Computed values

At the harmonic transition-state theory on r2SCAN+rVV10//rev-vdW-DF2 level, Ru(C2H5)* + O* -> Ru(C2H4)* + OH* on Ru (0001) (remark: the same calculation in rev-vdW-DF2 missed its lab check on barriers) shows a log10 of the forward rate constant in s⁻¹ (200 °C, per site at unit coverages) of 1.5, a log10 of the forward rate constant in s⁻¹ (300 °C, per site at unit coverages) of 3.5, a log10 of the forward rate constant in s⁻¹ (400 °C, per site at unit coverages) of 4.9 and a log10 of the backward rate constant in s⁻¹ (300 °C, per site at unit coverages) of 6.6. At the harmonic transition-state theory on optB88-vdW//rev-vdW-DF2 level, the reaction cyclo[C(CH2CH3)CH2CH2CHCH]* → EtCpH* + H* on Mo(110) (EtCpH: 1-ethylcyclopentadiene) (remark: the same calculation in rev-vdW-DF2 missed its lab check on barriers) shows a log10 of the forward rate constant in s⁻¹ (200 °C) of 11.8, a log10 of the forward rate constant in s⁻¹ (300 °C) of 12.0, a log10 of the forward rate constant in s⁻¹ (400 °C) of 12.2 and a log10 of the backward rate constant in s⁻¹ (300 °C, per site at unit coverages) of 6.7.